Q: What does r2SCAN give for SrNiSi (P213)?
A: The heat of formation is -0.6 eV atom⁻¹.

Q: What does HSE06 give for Be10AlCl3F20 (C2)?
A: The theoretical band gap is 7.0 eV.

Task: estimate the r2SCAN result for Heusler ScAu2Al.
Answer: total magnetic moment per atom 0.0 μB/atom

Task: estimate the r2SCAN result for CaLaAlSi (Amm2, #38).
Answer: heat of formation -0.6 eV atom⁻¹

Q: What does r2SCAN give for Ti3Nb2N6 (Cmmm, #65)?
A: The incompressibility is 281 GPa.

Q: What does r2SCAN+rVV10 give for Nd2Se2S (Pnma) (remark: 4f moments left out)?
A: The total magnetic moment per atom is 0.0 μB/atom.

Task: estimate the r2SCAN result for LiAlC (Pnma, #62).
Answer: theoretical smallest direct gap 1.30 eV

Q: What does r2SCAN give for lead(IV) oxide (P-1, #2)?
A: The mass per unit volume is 8.58 g/cm³, the energy above the lowest-energy combination of other phases is 74 meV/atom and the cohesion energy is 3.72 eV atom⁻¹.
In the lab, PbO2 (plattnerite, P42/mnm) shows a density of 9.64 g/cm³. In the lab, PbO2 (rutile, P42/mnm) shows a cohesive energy of 232.3 kcal/mol.